We ran r²SCAN on GaN (wurtzite), Mg content 16.7% and Si content 16.7% of cation sites ((0001) thin film under 0% biaxial strain, one quasirandom Ga₃₂Mg₈Si₈N₄₈ supercell) (remark: the same calculation in r2SCAN+rVV10 missed its lab check) and found that its ε_∞ perpendicular to c is 5.01 and its high-frequency dielectric constant parallel to the c axis is 5.17.
We ran r²SCAN on wurtzite GaN with Ca on 33.3% of the cation sites and Nb on 16.7% of the cation sites (stress-free, one quasi-random Ga24Ca16Nb8N48 cell) (remark: the same calculation in r2SCAN+rVV10 missed its lab check) and found that its ε_∞ perpendicular to c is 6.02 and its high-frequency dielectric constant parallel to the c axis is 6.03.
We ran r²SCAN+rVV10 on wurtzite GaN with Li on 12.5% of the cation sites and P on 12.5% of the cation sites (stress-free, one quasi-random Ga36Li6P6N48 cell) (remark: this method missed its lab check) and found that its ε_∞ perpendicular to c is 5.28 and its high-frequency dielectric constant parallel to the c axis is 5.45.
We ran LDA on wurtzite ZnO with 16.7% Mg on the cation sublattice ((0001) thin film under +2% biaxial strain, one quasirandom Zn₄₀Mg₈O₄₈ supercell) (remark: the same calculation in r2SCAN+rVV10 missed its lab check) and found that its ε_∞ perpendicular to c is 4.46 and its high-frequency dielectric constant parallel to the c axis is 4.50.
We ran r²SCAN+rVV10 on wurtzite Zn₀.₆₇Mg₀.₃₃O with 8.33% Be on the cation sublattice (σ = 0, single SQS configuration, Zn₂₈Mg₁₆Be₄O₄₈) (remark: this method missed its lab check) and found that its ε_∞ perpendicular to c is 3.56 and its high-frequency dielectric constant parallel to the c axis is 3.63.
When wurtzite Ga₀.₇₅Sc₀.₂₅N with 12.5% La on the cation sublattice (σ = 0, single SQS configuration, Ga₃₀Sc₁₂La₆N₄₈) is calculated with r²SCAN+rVV10 (remark: this method missed its lab check), the ε_∞ perpendicular to c is 6.21 and the high-frequency dielectric constant parallel to the c axis is 6.36.
We ran GGA-PBEsol on GaN (wurtzite), Mg content 8.33% and Zr content 8.33% of cation sites ((0001) thin film under +2% biaxial strain, one quasirandom Ga₄₀Mg₄Zr₄N₄₈ supercell) (remark: the same calculation in r2SCAN+rVV10 missed its lab check) and found that its ε_∞ perpendicular to c is 6.26 and its high-frequency dielectric constant parallel to the c axis is 6.39.
When wurtzite AlN with Mg on 8.33% of the cation sites and Ti on 8.33% of the cation sites (stress-free, one quasi-random Al40Mg4Ti4N48 cell) is calculated with r²SCAN+rVV10 (remark: this method missed its lab check), the ε_∞ perpendicular to c is 4.58 and the high-frequency dielectric constant parallel to the c axis is 4.90.
When wurtzite Al0.83Sc0.17N with Ga on 50% of the cation sites (stress-free, one quasi-random Ga24Al16Sc8N48 cell) is calculated with HSE (remark: the same calculation in r2SCAN+rVV10 missed its lab check), the ε_∞ perpendicular to c is 4.91 and the high-frequency dielectric constant parallel to the c axis is 5.06.
We ran LDA on wurtzite AlN with In on 25% of the cation sites, with the dopants confined to every second basal plane (stress-free, Al36In12N48 cell) (remark: the same calculation in r2SCAN+rVV10 missed its lab check) and found that its ε_∞ perpendicular to c is 5.09 and its high-frequency dielectric constant parallel to the c axis is 5.36.
We ran r²SCAN on GaN (wurtzite), Ca content 8.33% and Sn content 8.33% of cation sites (σ = 0, single SQS configuration, Ga₄₀Ca₄Sn₄N₄₈) (remark: the same calculation in r2SCAN+rVV10 missed its lab check) and found that its ε_∞ perpendicular to c is 5.70 and its high-frequency dielectric constant parallel to the c axis is 5.86.
When AlN (wurtzite), Mg content 8.33% and Ti content 8.33% of cation sites ((0001) thin film under +1% biaxial strain, one quasirandom Al₄₀Mg₄Ti₄N₄₈ supercell) is calculated with r²SCAN+rVV10 (remark: this method missed its lab check), the ε_∞ perpendicular to c is 4.61 and the high-frequency dielectric constant parallel to the c axis is 4.92.
When GaN (wurtzite), Ca content 16.7% and Si content 16.7% of cation sites (σ = 0, single SQS configuration, Ga₃₂Ca₈Si₈N₄₈) is calculated with GGA-PBEsol (remark: the same calculation in r2SCAN+rVV10 missed its lab check), the ε_∞ perpendicular to c is 5.82 and the high-frequency dielectric constant parallel to the c axis is 5.93.
We ran r²SCAN+rVV10 on wurtzite GaN with 25% Dy on the cation sublattice (σ = 0, single SQS configuration, Ga₃₆Dy₁₂N₄₈) (remark: this method missed its lab check) and found that its ε_∞ perpendicular to c is 5.96 and its high-frequency dielectric constant parallel to the c axis is 6.03.
We ran r²SCAN on wurtzite-type Al₀.₆₇Sc₀.₃₃N doped with zinc on 2.08% of the cation sites and oxygen on 2.08% of the anion sites (σ = 0, single SQS configuration, Al₃₁Sc₁₆ZnN₄₇O) (remark: the same calculation in r2SCAN+rVV10 missed its lab check) and found that its ε_∞ perpendicular to c is 4.95 and its high-frequency dielectric constant parallel to the c axis is 5.24.
We ran GGA-PBEsol on w-Zn₀.₆₇Mg₀.₃₃O with 4.17% Al and 2.08% compensating vacancies on the cation sublattice (σ = 0, single SQS configuration, Zn₂₉Mg₁₆Al₂O₄₈) (remark: the same calculation in r2SCAN+rVV10 missed its lab check) and found that its ε_∞ perpendicular to c is 3.96 and its high-frequency dielectric constant parallel to the c axis is 4.04.